## LaPd2F8 (C2/m), Ag substituting for Pd, 1 in 6
PBEsol results
ΔE_sub: 0.73 eV

## V2Ir9Ni (No. 123), neutral Ir vacancy (site 2 of 4), supercell size: 48 atoms, reference: pure elements
HSE06 results
remark: doubtful: it includes the strain energy of another functional's geometry
defect formation energy: 3.64 eV

## Cr2TiO4 (No. 15), neutral Ti vacancy, supercell size: 28 atoms
PBEsol+DMFT results
maximum PM-phase persistent d-shell moment: 3.847 μB
max. d-shell μ_inst: 3.917 μB

## tungsten diselenide, Sc substituting for W in a sheet, dopant: Sc, 14.3%
HSE06 results
remark: doubtful: the run may have ended in a false, metastable or unconverged electronic or spin state
theoretical largest energy gap near the Fermi level: 0.630 eV
maximum site-projected spin moment: 0.250 μB

## Cs2Tl3IBr4 (No. 8)
HSE06 results
formation energy referenced to the C2/m phases of Cs2Tl3I5 and Cs2Tl3Br5: 4.994 meV per atom

## ZrTaC, (110) film, thickness: approx. 9 Å, indexing: ordered cell
HSE06 results
density of states within about 0.2 eV of the Fermi energy: 0.473 states/eV per atom

## MnRhCoZn (110) surface (No. 216), t_film = 4.1 Å
PBEsol results
density of states within about 0.2 eV of the Fermi energy: 1.237 states/eV per atom
spin polarization around the Fermi energy: -44.06 %
maximum site-projected spin moment: 3.567 μB

## Ge5Si (100) surface (No. 4), H-terminated 11.8 Å slab
GAM results
electron affinity χ: 3.63 eV

## Ca5Al4 (No. 12)
HSE06 results
density of states within about 0.4 eV of the Fermi energy: 0.552 states/eV per atom

## ZrNb2MoS8 (P3m1), neutral S vacancy (site 6 of 8), 36-atom cell, from the pure elements
rVV10 results
defect formation energy: 3.08 eV

## Ni2Cu3Al2In3 (Cm)
HSE06 results
remark: doubtful: it includes the strain energy of another functional's geometry
formation enthalpy: -0.22 eV per atom

## TiNb2CN2 (No. 139)
MACE-MPA-0 (machine-learned potential) results
remark: without LO-TO splitting
highest-frequency Γ mode without LO–TO splitting: 611 cm^-1

## hexagonal lanthanum oxysulfide (11-20) surface (No. 164), t_film = 4.0 Å
PBEsol results
electron affinity χ: 1.76 eV

## barium gallate (No. 9), Sn substituting for Ga (site 1 of 2), 1 out of 8
DD-r2SCANH results
theoretical highest occupied to lowest unoccupied eigenvalue gap: 2.809 eV
total spin moment ms of the cell: 1 μB
maximum site-projected spin moment: 0.169 μB

## MgZrAg (No. 129)
optB88-vdW results
remark: doubtful: it includes the strain energy of another functional's geometry
formation enthalpy: -0.16 eV per atom

## Al3BP3As (Pmm2), Se substituting for As, 1 in 4
LDA results
remark: doubtful
total spin moment ms of the cell: 0.000 μB
maximum site-projected spin moment: 0.000 μB

## Zr2AlN (11-20) surface (No. 166), t_film = 9.6 Å
optPBE-vdW results
remark: doubtful: it includes the strain energy of another functional's geometry
surface energy σ: 1.89 J/m2

## niobium, (111) film, film thickness ~11 Å
r2SCAN results
WF: 4.22 eV

## ZrAgZn2 (No. 123)
mBEEF results
density of states within about 0.4 eV of the Fermi energy: 0.532 states/eV per atom

## Cr4AlTe8 (No. 216)
HSE06 results
theoretical energy gap: 0.00 eV

## HgCd2 (I4/mmm)
r2SCAN results
density of states within about 0.2 eV of the Fermi energy: 0.279 states/eV per atom
mean magnitude of the group velocity on the Fermi surface: 12.94 10⁵ m/s

## Mo4S5Se2Te (No. 156), Cl substituting for S (site 3 of 5), 1 out of 15
r2SCAN+D3(BJ) results
unit-cell parameter a: 3.256 Å
c: 25.41 Å
⟨dNN⟩ (dopant site, 3-fold coordination): 2.526 Å
lattice volume change on a per-atom basis: 0.621 %

## Sc2MnNi3 (No. 194)
r2SCAN results
net magnetic moment μ: 0.60 μB per atom

## RuAl3 (No. 136)
B1WC results
onset energy of strong light absorption (abs. coeff. 10/μm): 1.730 eV
reflectivity at 589 nm: 42.28 %
index of refraction at 589 nm: 4.495
imaginary refractive index (589 nm): 0.980
index of refraction at 193 nm: 1.719
imaginary refractive index (193 nm): 2.851